{"compound": "BaPdZnSi2", "space_group": "I-4m2", "method": "r2SCAN meta-GGA", "mean net atomic charge of Ba from Bader analysis [e]": 1.21, "mean net atomic charge of Pd from Bader analysis [e]": -0.68, "mean net atomic charge of Zn from Bader analysis [e]": 0.16, "mean net atomic charge of Si from Bader analysis [e]": -0.34}
{"compound": "monoclinic Li2ZnSnO4 (lithium zinc tin oxide)", "space_group": "Pc", "method": "r²SCAN + spin-orbit coupling", "hole-band spin splitting [meV]": 0.00, "SOC-induced conduction-band spin splitting [meV]": 0.00}
{"compound": "NdOsO4", "space_group": "Pna21", "method": "r2SCAN meta-GGA", "elastic constant C44 [GPa]": 95.7, "elastic constant C55 [GPa]": 79.0, "elastic constant C66 [GPa]": 52.5}
{"compound": "orthorhombic Zr2Zn3Al3 intermetallic", "space_group": "Pmmm", "method": "r2SCAN meta-GGA", "elastic constant C11 [GPa]": 213, "elastic constant C12 [GPa]": 59.8, "elastic constant C13 [GPa]": 59.7, "elastic constant C22 [GPa]": 212, "elastic constant C23 [GPa]": 63.1, "elastic constant C33 [GPa]": 207}
{"compound": "orthorhombic FeGaGe (iron gallium germanide)", "space_group": "Fddd", "method": "r2SCAN meta-GGA", "ΔHf [eV per atom]": 0.02}
{"compound": "YSc2Te4", "space_group": "Cmcm", "method": "r²SCAN+rVV10", "first-neighbor distance r(Sc–Te) [Å]": 2.87, "first-neighbor distance r(Y–Te) [Å]": 3.07}
{"compound": "monoclinic FeAuSb6 (iron gold antimonide)", "space_group": "C2/m", "method": "r²SCAN+rVV10", "iron 3d occupation number per atom": 7.1, "iron 3d band centre (filled states only, Fermi level at zero) [eV]": -1.86, "gold 5d occupation number per atom": 9.5, "gold 5d band centre (filled states only, Fermi level at zero) [eV]": -5.90, "antimony 5s occupation number per atom": 1.7, "antimony 5s band centre (filled states only, Fermi level at zero) [eV]": -9.74}
{"compound": "CaAg2Ga2", "space_group": "P4/nmm", "method": "r2SCAN meta-GGA", "CIE 1976 lightness": 91, "CIE 1976 a* coordinate": -3, "CIELAB b* (+ yellow, − blue)": 8, "chroma C*": 9}
{"compound": "LiCu2BP2O8(OH)2", "space_group": "P212121", "method": "r2SCAN meta-GGA", "conduction-band effective mass along b [m₀]": 40}
{"compound": "Ca3MgAg", "space_group": "P21/m", "method": "r2SCAN meta-GGA", "Bader volume averaged over Ca sites [Å³]": 19.6, "Bader volume averaged over Mg sites [Å³]": 64.4, "Bader volume averaged over Ag sites [Å³]": 39.8}
{"compound": "monoclinic ZnMn3(P2O7)2", "space_group": "P21/c", "method": "r²SCAN+U", "valence-band effective DOS at room temperature [cm⁻³]": 1.8e+21, "energy separation to the next valence band of the same spin [eV]": 0.00, "energy separation between the spin-up and spin-down valence-band maxima [eV]": 0.27}
{"compound": "monoclinic PbCuCoF6 (lead copper cobalt fluoride)", "space_group": "C2/c", "method": "r²SCAN+U", "ΔHf [eV per atom]": -2.23}